DFT results

Formula & Symmetry & System & Functional & Result \\
\hline
TiZr4Hf2Sc & P4/mmm, #123 & neutral Ti self-interstitial (Ti_{i}), simulation box of 32 atoms & DFT-HSE06 & mean density of states in a window of roughly ±0.4 eV centred on EF 1.142 states/eV per atom \\
PtTl2Cl5Br & I4mm, #107 & - & DFT-r2SCAN & heat of formation -0.96 eV/atom \\